DFT results

Calculations on a neutral vacant indium site (VIn) in Y3InN4 (space group R-3m) (biaxially strained by +1.2% in the (0001) plane ({111} in cubic notation), cell of 32 atoms, elemental reference states) with DFT (PBEsol) (remark: doubtful: it includes the strain energy of another functional's geometry) yield a defect formation energy of 5.4 eV.